First-principles data

SrCrO2 (P4/mmm) by PBEsol (remark: not the ground state) → elastic constant C12 138.6 GPa, elastic constant C13 70.06 GPa, elastic constant C33 131.7 GPa, elastic constant C44 68.03 GPa, largest spin moment on one atom 2.519 μB, Poisson's ratio (Hill average) 0.263
ReCoIn (I4mm) by r2SCAN → elastic constant C12 107.6 GPa, elastic constant C13 151.6 GPa, elastic constant C33 245.7 GPa, elastic constant C44 80.82 GPa, largest spin moment on one atom 0.838 μB, Poisson's ratio (Hill average) 0.322
PtCo2Mo (P4/mmm, No. 123) by r2SCAN → elastic constant C12 159.7 GPa, elastic constant C13 180.9 GPa, elastic constant C33 278.4 GPa, elastic constant C44 171.5 GPa, largest spin moment on one atom 1.289 μB, Poisson's ratio (Hill average) 0.289
CdFe2Ti (P4/mmm, No. 123) by r2SCAN (remark: doubtful: it relaxed to a cell whose proportions differ from the given one's by over 8%) → elastic constant C12 22.22 GPa, elastic constant C13 90.40 GPa, elastic constant C33 149.4 GPa, elastic constant C44 74.48 GPa, largest spin moment on one atom 2.744 μB, orbital moment of the most magnetic element 0.060 μB